tetragonal SrTiO3(001) (TiO2 termination), clean at the outset, after O→Br exchange of 0.8 O per nm² with 2 Br per O removed, reaction O(surface) + Br2(g) → 2 Br(surface) + 1/2 O2(g), 1.21 nm² cell by HSE06//r²SCAN+rVV10 (remark: not checked against measurements) => mean reaction energy (from zero up to this coverage) -0.49 eV
rearranged form of bare β-Si3N4(0001), after replacing 2 N by 3 O at 2.7 places per nm², reaction 2 N(surface) + 3 H2O(g) → 3 O(surface) + 2 NH3(g), 1.50 nm² cell by rev-vdW-DF2//r²SCAN+rVV10 (remark: not checked against measurements; a rebuilt layer, which a real surface needn't reach; its edge-sharing tetrahedra may be unusually reactive) => mean reaction energy (from 2.0 per nm² up to this coverage) -5.34 eV
rhodium (111) surface, bare before adsorption, with 12.1 × 10¹⁴ I atoms/cm² adsorbed, reaction HI(g) → I(surface) + 1/2 H2(g), 0.75 nm² cell by rev-vdW-DF2//r²SCAN+rVV10 (remark: r2SCAN+rVV10 missed its lab check; a rebuilt layer, which a real surface needn't reach; r2SCAN+rVV10's magnetism here may be an artefact) => mean reaction energy (from zero up to this coverage) -1.08 eV
initially bare GaAs(110), after adsorbing 13.3 O per nm², reaction H2O(g) → O(surface) + H2(g), 1.35 nm² cell by r²SCAN+rVV10 (remark: this method missed its lab check on metals; a rebuilt layer, which a real surface needn't reach) => mean reaction energy (from zero up to this coverage) -0.07 eV
initially unpassivated, dimerized diamond (100) in the symmetric (2×1) structure, after adsorbing 4.0 chlorine atoms per nm², reaction 1/2 Cl2(g) → Cl(surface), 1.01 nm² cell by RPBE//r²SCAN+rVV10 (remark: r2SCAN+rVV10 missed its lab check on metals; r2SCAN+rVV10's magnetism here may be an artefact) => mean reaction energy (from zero up to this coverage) -1.69 eV, mean reaction energy (from 2.0 per nm² up to this coverage) -1.68 eV
0.9 Br atoms nm⁻² on initially bare CoSi2(111) ending in a Si-Co-Si trilayer, reaction Br(g) → Br(surface), 1.10 nm² cell by RPBE//r²SCAN+rVV10 (remark: not checked against measurements) => mean reaction energy (from zero up to this coverage) -2.34 eV
amorphous InGaZnO4 with 7.7 S-for-O substitutions per nm² on its originally clean surface, reaction O(surface) + H2S(g) → S(surface) + H2O(g), 1.16 nm² cell by HSE06//r²SCAN+rVV10 (remark: not checked against measurements; a rebuilt layer, which a real surface needn't reach; one patch of a glass that a learned potential made; the slab may be too thin) => mean reaction energy (from zero up to this coverage) -1.05 eV, mean reaction energy (from 6.0 per nm² up to this coverage) -0.86 eV
GaN(0001), with OH on three in four of the top Ga atoms and H2O on the rest, after replacing 8.6 OH per nm² by Cl, reaction OH(surface) + HCl(g) → Cl(surface) + H2O(g), 1.05 nm² cell by HSE06//r²SCAN+rVV10 (remark: not checked against measurements; a rebuilt layer, which a real surface needn't reach; the polar slab has an unscreened field; the starting surface has a lower form) => mean reaction energy (from zero up to this coverage) -0.32 eV, mean reaction energy (from 5.7 per nm² up to this coverage) 0.18 eV
initially bare 4H-SiC(11-20) slab + 11.2 F nm⁻², reaction 1/2 F2(g) → F(surface), 1.07 nm² cell by HSE06//r²SCAN+rVV10 (remark: r2SCAN+rVV10 missed its lab check on metals; a rebuilt layer, which a real surface needn't reach) => mean reaction energy (from zero up to this coverage) -4.44 eV, mean reaction energy (from 7.5 per nm² up to this coverage) -4.33 eV
(0001) face of α-quartz SiO2 with 9.7 geminal silanols per nm², after 6.3 OH per nm² were substituted by Cl, reaction OH(surface) + HCl(g) → Cl(surface) + H2O(g), 1.44 nm² cell by RPBE//r²SCAN+rVV10 (remark: not checked against measurements; a rebuilt layer, which a real surface needn't reach) => mean reaction energy (from zero up to this coverage) 0.37 eV, mean reaction energy (from 3.5 per nm² up to this coverage) 0.24 eV
initially unpassivated InP(110) with iodine adsorbed to an areal density of 10.9 atoms/nm², reaction HI(g) → I(surface) + 1/2 H2(g), 1.47 nm² cell by r²SCAN+rVV10 (remark: this method missed its lab check on metals; a rebuilt layer, which a real surface needn't reach) => mean reaction energy (from zero up to this coverage) -1.00 eV
molybdenum (211) surface, bare before adsorption, with 2.1 × 10¹⁴ S atoms/cm² adsorbed, reaction 1/2 S2(g) → S(surface), 0.97 nm² cell by r²SCAN+rVV10 (remark: this method missed its lab check; r2SCAN+rVV10's magnetism here may be an artefact) => mean reaction energy (from zero up to this coverage) -3.80 eV, mean reaction energy (from 1.0 per nm² up to this coverage) -3.88 eV